Computed values

MnGaSi in P4/nmm
functional: r2SCAN meta-GGA
energy of formation: -0.13 eV/atom

CsMnCl3 in P6_3/mmc
functional: r2SCAN+U+rVV10
energy of formation: -1.98 eV/atom
experiment: CsMnCl3 (CsMnCl3-I, rhombohedral, R-3m): formation enthalpy -1.984 eV/atom (298 K, solution calorimetry)